1. CH<sub>3</sub>N(CH)CH<sub>3</sub> adspecies on the Al termination of Al<sub>3</sub>Ti(110): RPBE//rev-vdW-DF2 (remark: the same calculation in rev-vdW-DF2 missed its lab check) formation energy (gas-phase references: CH<sub>4</sub>, NH<sub>3</sub>, H<sub>2</sub>) 4.25 eV